According to PET-OMat-S (machine-learned potential), Co5NiGa6 (space group Cmmm) has a lowest zone-center optical phonon frequency (negative if imaginary) of 98.24 cm⁻¹.

According to MS-PBEl, a neutral O interstitial in Cr₂Rh₃ (space group I4/mmm) (chromium-rich, 25 atoms/cell) (remark: doubtful: it includes the strain energy of another functional's geometry) has a formation enthalpy of -0.85 eV.

According to r2SCAN meta-GGA, a neutral In vacancy in Ca3AuIn3Ge2 (space group P31m) (27-atom cell) has a near-Fermi-level density of states (DOS, window half-width ≈ 0.4 eV) of 0.264 states/eV per atom.

At the DFT (PBEsol) level, IrCo₄Ni₃ (space group P3m1) shows a heat of formation of 0.07 eV per atom.

At the HSE06 hybrid DFT level, neutral antisite Bi on the S sublattice (3-fold site) in MnBiS₂Br (space group C2/m) (cell size N_atoms = 30) (remark: not the ground state) shows a computed largest energy gap near the Fermi level of 0.648 eV, a computed occupied-unoccupied gap of 0.000 eV, a net spin magnetisation per cell of 29 μ_B and a largest local spin magnetic moment μ_spin of 4.543 μ_B.

At the r2SCAN meta-GGA level, neutral antisite Fe on the Ru sublattice in VRuFePt (space group Pmmm) (32-atom supercell, referenced to the pure elements) (remark: doubtful) shows a formation enthalpy of -0.04 eV.

At the DFT (PBEsol) level, the (100) surface of ordered Ba₀.₂Ca₀.₈Te (space group C2/m) (13.1 Å thick film) shows an ionization energy of 4.91 eV.

At the DFT (PBEsol) level, a Pd substitutional on Rh in Y₄Rh (space group I-42d) (substitution level 1/6) shows a substitution energy of 0.32 eV.

At the LAK level, Sc₃Ag₃Te₂Se₄ (space group C2/m) (remark: doubtful: it includes the strain energy of another functional's geometry) shows an energy of mixing ΔE_mix (reference states: ScAgTe₂ and ScAgSe₂, both in space group P-3m1) of 6.376 meV atom⁻¹.

At the DFT (PBEsol) level, a Lu substitutional on Dy in DyCu₄In (space group F-43m) (substitution level 1/4) shows a unit cell dimension a of 7.114 angstrom, an average distance from the impurity site to the 16 nearest atoms of 2.967 angstrom and a lattice volume change on a per-atom basis of -0.608 %.

According to PET-OMAD-S (machine-learned potential), a neutral Ar interstitial in AuAlS₂ (space group R-3m) (64-atom supercell, referenced to the pure elements) has a formation enthalpy of 2.43 eV.

According to r2SCAN meta-GGA, the (001) surface of LaGa₃ (space group C2/m) (6.9 Å thick film) has an avg. NN distance r_NN of 2.767 angstrom, a z_max − z_min of the slab's atomic positions of 5.767 angstrom and a shortest interatomic distance of 2.588 angstrom.

According to r2SCAN meta-GGA, BaPbCr₂O₈ (space group I-4) has a conduction-band effective mass of 1.93 m_e.

At the mTASK level, PbCd₄S₃Se₂ (space group C2/m) (remark: doubtful: the k-points may have missed a band edge, or a crossing of bands) shows a computed largest energy gap near the Fermi level of 1.398 eV and a computed occupied-unoccupied gap of 1.398 eV.

At the HISS level, YIr4Ge6 (space group I-42m) shows a computed energy gap of 0.00 eV.

According to PET-OMAD-S (machine-learned potential), SrPt₂As₂ (space group P2₁/c) has an average volume per atom of 19.6 Å3/atom.

According to DFT (PBEsol), Mn3PtNi4 (space group Cmmm) has an average volume per atom of 11.9 Å3/atom.

At the PET-OMat-S (machine-learned potential) level, the (100) surface of Y2Pd2In (space group P4/mbm) (15.3 Å film) shows a surface energy σ of 1.16 J m⁻².

At the r2SCAN meta-GGA level, Ga₂AlNAs₂ (space group P3m1) shows a unit cell dimension a of 3.757 angstrom and a cell parameter along the c axis of 18.44 angstrom.

At the HSE06 hybrid DFT level, the (010) surface of ordered HgSe₀.₅Te₀.₅ (space group Pmn2₁) (9.0 Å thick film) shows an ionization energy of 5.49 eV.

At the r2SCAN meta-GGA level, the (11-20) surface of Ti2In2N (space group R-3m) (10.9 Å film) shows an avg. NN distance r_NN of 2.359 angstrom, a z_max − z_min of the slab's atomic positions of 9.817 angstrom and a shortest interatomic distance of 1.936 angstrom.

According to r2SCAN+rVV10, ScZnCrO₄ (space group Imma) has a largest local spin magnetic moment μ_spin of 2.535 μ_B.

According to GAM, the neutral O self-interstitial in BaW₄O₁₂ (space group Im-3m) (cell size N_atoms = 34) has a near-Fermi-level density of states (DOS, window half-width ≈ 0.4 eV) of 0.373 states/eV per atom.

According to TASK, a Se substitutional on P in MgPt₅P (space group P4/mmm) (substitution level 1/4) has a near-Fermi-level density of states (DOS, window half-width ≈ 0.4 eV) of 0.330 states/eV per atom.

According to mBEEF, Ru₃PtAl₄ (space group R-3m) has a near-Fermi-level density of states (DOS, window half-width ≈ 0.2 eV) of 0.273 states/eV per atom.

According to DFT (PBEsol), ordered ZrPdCuGa₀.₅Al₀.₅ (space group P-4m2) has a near-Fermi-level density of states (DOS, window half-width ≈ 0.4 eV) of 0.412 states/eV per atom.

At the r2SCAN meta-GGA level, Sn substituting for Si (next to 1 Mo, 5 Si, 2 V and 2 W) in V2WMoSi8 (space group P2/m) (1 in 16) shows a substitution energy of 2.10 eV.

At the vdW-DF3-opt2 level, Sn2Ag3AuIn2Bi2 (space group P3m1) shows a near-Fermi-level density of states (DOS, window half-width ≈ 0.4 eV) of 0.417 states/eV per atom.

According to r2SCAN meta-GGA, Ta substituting for Hf in HfIrAl5 (space group P4/mmm) (1 in 4) has a unit cell dimension a of 4.172 angstrom, a cell parameter along the c axis of 6.688 angstrom, an average distance from the impurity site to the 12 nearest atoms of 2.882 angstrom and a lattice volume change on a per-atom basis of -0.953 %.

At the LAK level, an atomically thin sheet of In₂SSe₂ shows an ionization energy of 6.57 eV.

According to r2SCAN+SOC, a neutral Mg vacancy in MgPd₅Te (space group P4/mmm) (cell size N_atoms = 28) has a near-Fermi-level density of states (DOS, window half-width ≈ 0.4 eV) of 0.373 states/eV per atom.

According to HSE06 hybrid DFT, La3CuSiS7 (space group P63) has a computed largest energy gap near the Fermi level of 2.682 eV and a computed occupied-unoccupied gap of 2.682 eV.